Calculated properties

According to r2SCAN, Ta3Mo3N4 (tantalum molybdenum nitride) (space group No. 99) has a plasma frequency of 4.84 eV, a rms Fermi velocity of 5.82 ×10⁵ m/s, a resistivity times mean free path of 13.3 ×10⁻¹⁶ Ω m², a lowest plasma frequency of 1.26 eV, a highest plasma frequency of 5.86 eV and a resistivity times mean free path along best axis of 9.13 ×10⁻¹⁶ Ω m².
At the r2SCAN level, intermetallic Hf3Zr2Pt3 (space group No. 193) shows a states at the Fermi level per eV per atom of its element (Hf 5d) of 0.58, a states at the Fermi level per eV per atom of its element (Zr 4d) of 0.97 and a states at the Fermi level per eV per atom of its element (Pt 5d) of 0.18.
According to HSE06, CaMn3V4O12 (calcium manganese vanadium oxide) (space group No. 12) has a calculated gap of one spin of 4.61 eV.
According to r2SCAN, TiCr2B4 (space group Immm) has an absorption of a small sphere in water (400 to 700 nm) of 14 μm²/μm³ and an absorption of a small sphere in water (700 to 1350 nm) of 4.6 μm²/μm³.
According to r2SCAN, Ga4Al2O9 (gallium aluminum oxide) (space group No. 165) has an electron density of states mass of 0.31 m_e, an effective density of conduction states at 300 K of 4.4e+18 per cm³, a distance to the next conduction band of 1.15 eV, a hole mass of 2.3 m_e, a hole density of states mass of 7.1 m_e and an effective density of valence states at 300 K of 4.7e+20 per cm³.
According to r2SCAN, Y3Mg3CuGe2 (space group P-62m) has a unscreened plasma energy of free electrons of 1.51 eV, a least unscreened plasma energy over polarisations of 1.07 eV, a lowest plasmon of 14.18 eV, a sunlight absorbed by an opaque piece of 46 %, a daylight through a 10 nm film of 19 % and a width of hyperbolic range of 0.29 eV.
According to r2SCAN+U shifted to the HSE06 gap, olivine-type MnMgGeO4 has a refractive index at long wavelengths of 1.78, an electronic permittivity of 3.19, a refractive index at 589 nm of 1.81, a birefringence at long wavelengths of 0.049, a birefringence at 589 nm of 0.050 and a Abbe number of 39.
At the r2SCAN level, Ti5TaC4 (titanium tantalum carbide) (space group No. 12) shows a mean Bader charge (Ti) of 1.27 e, a mean Bader charge (Ta) of 1.95 e and a mean Bader charge (C) of -2.08 e.
At the GW (G0W0 from r2SCAN) level, Cd3ZnTe4 (cadmium zinc telluride) (space group No. 215) shows a calculated least direct gap of 1.89 eV, a quasiparticle weight at valence top of 0.78, a quasiparticle weight at conduction bottom of 0.80, a calculated band gap with spin-orbit coupling of 1.63 eV and a calculated least direct gap with spin-orbit coupling of 1.63 eV.
At the r2SCAN shifted to the HSE06 gap level, RbCaZrF7 (space group Cmcm) shows a refractive index at long wavelengths of 1.45, an electronic permittivity of 2.11, a refractive index at 589 nm of 1.46, a birefringence at long wavelengths of 0.011, a birefringence at 589 nm of 0.011 and a Abbe number of 90.
According to r2SCAN, SnP (tin phosphide) (space group No. 123) has a volume of 23.0 Å³/atom.
At the r2SCAN level, NbRhGe (niobium rhodium germanide) (space group No. 62) shows a mean Bader basin volume (Nb) of 14.3 Å³, a mean Bader basin volume (Rh) of 16.9 Å³ and a mean Bader basin volume (Ge) of 14.9 Å³.
According to HSE06, bertrandite (Be4Si2O9H2) has a calculated least direct gap of 7.99 eV and a calculated band gap with spin-orbit coupling of 7.82 eV.
At the r2SCAN+rVV10 level, NiIr2Se5 (nickel iridium selenide) (space group No. 63) shows a mean Bader basin volume (Ni) of 10.9 Å³, a mean Bader basin volume (Ir) of 16.7 Å³ and a mean Bader basin volume (Se) of 24.6 Å³.
According to r2SCAN, TaCr2Si6 (space group C222) has a states at Fermi level with spin-orbit coupling of 0.14 per eV per atom and a cohesive energy with spin-orbit coupling of 4.95 eV/atom.
According to r2SCAN+rVV10, CsSb2S4 (space group No. 2) has a volume of 28.1 Å³/atom.